First-principles data

1. HgCd2S2Se (space group P3m1), -1.6% biaxial strain parallel to (0001): HSE06 computed min. direct gap 1.164 eV
2. InGaAl2O6 (space group Cm), +1.5% uniaxial strain along [001]: LDA energy difference ΔE with respect to the unstrained lattice 0.727 meV/atom, σ_uniaxial (tensile > 0) 1.702 GPa
3. FeCuPdNi (space group Pmm2): MACE-MPA-0 (machine-learned potential) incompressibility 169 GPa
4. WMo3N4 (space group Pmm2): PET-MAD-S 1.6 (machine-learned potential) energy relative to the ordered Fmm2 structure -3.272 meV/atom
5. Mn2PAs (space group Pmn21), -3% biaxial strain parallel to (001): PBE net magnetization 0.70 μ_B/atom
6. CoFe (space group P-6m2), -1% uniaxial strain along [0001]: PBE (remark: doubtful) N(E) within ~0.2 eV of EF 1.840 states/eV per atom, average band velocity magnitude at EF 2.410 10⁵ m/s, energy difference ΔE with respect to the unstrained lattice 1.513 meV/atom, σ_uniaxial (tensile > 0) -4.781 GPa
7. Sr2HfZrO6 (space group Amm2): PBE a 8.308 Å, lattice parameter b 5.872 Å, unit-cell parameter c 5.904 Å, mass per unit volume 6.237 g/cm^3, average nearest-neighbor distance 2.184 Å, minimum first-shell distance around Zr 2.047 Å
8. CoAg (space group Cmmm): PBEsol average volume per atom 13.7 Å³/atom